Computed values

orthorhombic AgSCN (001) | r2SCAN | ionization potential: 5.91 eV